DFT results

Within rev-vdW-DF2, the reaction Al(N(CH3)2)2* → Al(N(CH3)2)* + N(CH3)2* on Al/Co-terminated CoAl(110) precovered with 14.3 Al per nm² (periodic surface cell of 0.91 square nanometres) (remark: this method puts whole depositions too far uphill) is found to have a reaction energy for separately adsorbed reactants and products of 0.29 eV.

Within optB88-vdW on rev-vdW-DF2 geometries, an ordered monolayer of the carboxylic acid C7HF5O2 (R-COOH → RCOO* + H*, R = pentafluorophenyl, H* on a surface anion) on α-Al<sub>2</sub>O<sub>3</sub> (surface orientation (0001), no adsorbates) (grafting density 2.04 molecules/nm², 2 per simulation cell) (remark: this kind of calculation missed its lab check; such changes were mostly too negative; a surface atom has sunk, which raises the work function, and another form may be as low) is found to have a change in work function after coating, taken as the vacuum-level step with band bending neglected of 0.19 eV.

The reaction N-H* + SiHMe(OEt)2 → N-SiHMe(OEt)* + EtOH (first ligand exchange) on β-Si<sub>3</sub>N<sub>4</sub>(0001) with NH<sub>2</sub> at 6.0 × 10¹⁴ cm⁻² and NH at 6.0 × 10¹⁴ cm⁻² (computational cell spanning 1.50 nm^2) was studied in transition-state theory on rev-vdW-DF2//r²SCAN+rVV10 (remark: r2SCAN+rVV10 missed its lab check on barriers; a higher saddle may lie on the way), where its log10 of the first-order rate constant in s⁻¹ for barrier crossing from the adsorbed state at 100 °C equals -4.2, its log10 of the first-order rate constant in s⁻¹ for barrier crossing from the adsorbed state at 200 °C equals -0.8, its log10 of the first-order rate constant in s⁻¹ for barrier crossing from the adsorbed state at 300 °C equals 1.3 and its log10 of the first-order rate constant in s⁻¹ for barrier crossing from the adsorbed state at 400 °C equals 2.9.

The recoil ejection of O from the surface of bare wurtzite ZnO(10-10) (single trajectory, O bonded to 4 Zn atoms of the slab and 0.99 Å lower than the highest atom, given 8.016 eV of kinetic energy along the outward normal, 1.34 nm² supercell, T = 0 K) was studied in r²SCAN molecular dynamics, where its atomic-sphere magnetic moment of the O at t = 5.56 fs equals 0.00 μ_B, its atomic-sphere magnetic moment of the O at t = 11.4 fs equals 0.00 μ_B, its atomic-sphere magnetic moment of the O at t = 16.59 fs equals 0.00 μ_B, its atomic-sphere magnetic moment of the O at t = 23.8 fs equals 0.36 μ_B, its atomic-sphere magnetic moment of the O at t = 33.14 fs equals 1.09 μ_B and its atomic-sphere magnetic moment of the O at t = 42.72 fs equals 1.23 μ_B.

the reaction AlF2* → AlF* + F* on Al-terminated Ni2Al3(10-11) was studied in optB88-vdW//rev-vdW-DF2 (remark: the same calculation in rev-vdW-DF2 missed its lab check), where its intrinsic activation energy of the surface step, from the adsorbed reactant equals 0.43 eV.

a bilayer of GaSe-type GaInS2 (S-In-Ga-S from the bottom) on GaSe-type GaInS2 (S-Ga-In-S from the bottom) sliding from AbbA BccB to AbbA CaaC stacking (sites lettered from the bottom, anions in capitals) was studied in rev-vdW-DF2 (remark: the same calculation in r2SCAN+rVV10 missed its lab check), where its Frenkel–Kontorova soliton width for a shear wall equals 3.86 nm.

Within harmonic transition-state theory on optB88-vdW//rev-vdW-DF2, NH(ads) → H(ads) + N(ads) on Rh(211) at 9.4 nm⁻² NH precoverage (periodic surface cell of 1.07 square nanometres) (remark: the same calculation in rev-vdW-DF2 missed its lab check on clean surfaces' barriers; the layer rearranges into a higher form than its reference, and a lower one may exist) is found to have a log10 of the reverse rate coefficient in s⁻¹ per surface site at 300 °C, for unit coverages of the reacting species of 8.5.

Within r²SCAN with half a core hole, an O atom (neighbours Ga at 1.88 Å (which has 5 O), In at 2.08 Å (5 O), In at 2.10 Å (6 O)) in amorphous In-Ga-Zn oxide (In:Ga:Zn = 3:2:1) (defect-free, quenched sample 8, 1 eV broadening, energy scale calibrated to ZnO's measured peak) (remark: not checked against measurements; a learned potential made the glass) is found to have an O K-edge absorption cross section at the 1st of 4 peaks of 0.84 Mb, a cross section at the 2nd of 4 maxima in the O K-edge NEXAFS of 0.91 Mb, an oxygen K-edge X-ray absorption cross section at peak 3 of 4 of 0.81 Mb and an O K-edge XAS peak cross-section (peak 4 of 4) of 1.08 Mb.